FeTaO4 (F222) | r2SCAN+rVV10 | directional harmonic mean hole mass ⟨1/mh*⟩⁻¹: 2.097 m0 | maximum spin magnetic moment on a single atom: 3.946 Bohr magnetons [experiment: FeTaO4 (P42/mnm): ordered moment = 2.96 μB (for Fe, 77 K)]
Zr3RhSi3Ge2 (P-62m) | PBEsol+DMFT | calculated bandgap: 0.00 eV
NbS₈Sn₃ (P-3m1, #164), at 1 GPa | HSE06+D3(BJ) | mean density of states in a window of roughly ±0.4 eV centred on EF: 0.254 states/eV per atom
Ti5MoCo4 (P4/mmm), -0.75% biaxial strain in the (110) plane | EAM (force field) | V/N: 14.6 Å³/atom
Pd4Ga (Cmmm) | TM | mean density of states in a window of roughly ±0.2 eV centred on EF: 0.542 states/eV per atom
B₂BaMgO₅ (C2, #5), +1% biaxial strain in the (100) plane | HSE06+BSE | lowest direct exciton binding energy: 0.915 eV | excitation energy of the lowest-lying bright excitonic state: 5.469 eV | real part of the complex refractive index at 589 nm with excitonic effects: 1.742
ScTa₅ (P-62m, #189) | PET-OMAD-S (machine-learned potential) | formation energy from the elements: 0.26 eV per atom
Ga5PAs2Sb2 (R3m) | PET-OMAD-S (machine-learned potential) | softest optical mode frequency at q = 0 (negative if unstable): 35.90 cm⁻¹
PbRuTeO6 (P312), +1% biaxial strain in the (0001) plane | DFT (r2SCAN) | softest optical mode frequency at q = 0 (negative if unstable): 71.27 cm⁻¹
CaMg6Sc (P-6m2) | hybrid DFT (HSE06) (remark: doubtful: it includes the strain energy of another functional's geometry) | formation energy from the elements: -0.02 eV per atom
Ba2HfPdO6 (Fm-3m) | BEEF-vdW | bulk modulus K: 144 GPa
HfTiZnIn (P4mm) | hybrid DFT (HSE06) | mean density of states in a window of roughly ±0.2 eV centred on EF: 0.794 states/eV per atom | average Fermi velocity: 3.096 10⁵ m/s
ordered Cd₀.₂₅Zn₀.₇₅Te₀.₂₅S₀.₂₅Se₀.₅ (Amm2, #38) | MACE-MPA-0 (machine-learned potential) | bulk modulus K: 45 GPa
Mg₂O₇Sb₂ (C2/m, #12) | MACE-MPA-0 (machine-learned potential) | V/N: 14.1 Å³/atom
Pb2HgSn3S6 (C2/m) | vdW-DF3-opt2 | calculated bandgap: 0.17 eV
ordered InAs₀.₂₅P₀.₂₅Sb₀.₅ (I-4, #82), +1% uniaxial strain along [001] | DFT (r2SCAN) | softest optical mode frequency at q = 0 (negative if unstable): 48.51 cm⁻¹
AlInMgO₄ (Imma, #74) | r2SCAN+D3(BJ)-ATM | V/N: 11.1 Å³/atom
Pd₄W (I4/m, #87) | DFT (r2SCAN) | mass density: 13.68 g cm⁻³ | mean distance to the closest neighbouring atom: 2.714 angstrom | a: 6.216 angstrom | lattice constant c: 3.831 angstrom | avg. NN distance at the W site (12 neighbors): 2.743 angstrom
monteponite (cadmium oxide), +2.4% biaxial strain in the (001) plane, other dimensions held | DFT (r2SCAN) | softest optical mode frequency at q = 0 (negative if unstable): 201.5 cm⁻¹
ordered Mg₀.₇₅Cd₀.₂₅O (R-3m, #166) | M06-SX | calculated bandgap: 4.31 eV
ordered GeS₀.₂₅Se₀.₂₅Te₀.₅ (R-3m, #166) | DFT (r2SCAN) | softest optical mode frequency at q = 0 (negative if unstable): -135.4 cm⁻¹
ordered Al₀.₅In₀.₅P₀.₂₅As₀.₂₅Sb₀.₅ (Fmm2, #42), +2% uniaxial strain along [100] | HSEsol | softest optical mode frequency at q = 0 (negative if unstable): 64.97 cm⁻¹
Ag₂CdGeTe₄ (I-4, #82) | DFT (r2SCAN) | softest optical mode frequency at q = 0 (negative if unstable): 24.44 cm⁻¹ | average κL at 300 K: 1.244 W m-1 K-1 | κph(300 K) perpendicular to the c axis: 1.247 W m-1 K-1 | κph ∥ c at 300 K: 1.239 W m-1 K-1 | average κL at 300 K (isotopically pure): 1.251 W m-1 K-1
Heusler Co₂FeGa, +2.4% biaxial strain in the (001) plane | DFT (PBEsol) (remark: without LO-TO splitting) | highest phonon wavenumber at q = 0 (without LO–TO splitting): 258 cm⁻¹
AsNV₂ (P6₃/mmc, #194) | MS-PBEl | mean density of states in a window of roughly ±0.2 eV centred on EF: 0.739 states/eV per atom
ordered Cd₀.₅Mg₀.₅S₀.₂₅Se₀.₇₅ (P3m1, #156) | DFT (PBEsol) | V/N: 26.3 Å³/atom
AlBeGaTe₄ (I-4, #82), +0.8% biaxial strain in the (001) plane | PET-MAD-S 1.6+D3(BJ) (machine-learned potential) | V/N: 28.6 Å³/atom
ordered Ca₀.₅Sr₀.₅Se₀.₅Te₀.₅ (R3m, #160) | WC | softest optical mode frequency at q = 0 (negative if unstable): 100.6 cm⁻¹
InPS₃Se (P1, #1), +3% uniaxial strain along [001], other dimensions held | PET-OMAD-S+D3(BJ) (machine-learned potential) | strain energy per atom: 3.256 meV per atom | uniaxial stress (+ tensile, − compressive): 1.439 GPa
ordered Hg₀.₂₅Zn₀.₇₅S (P-43m, #215) | evGW0@PBEsol | calculated bandgap: 2.20 eV
CGaHfNb (P6₃mc, #186) | DFT (PBEsol) | formation energy from the elements: -0.73 eV per atom
ordered In₀.₃₇₅Ga₀.₆₂₅Se₀.₆₂₅S₀.₃₇₅ (P3m1, #156) | B1WC | calculated minimum direct band gap: 1.596 eV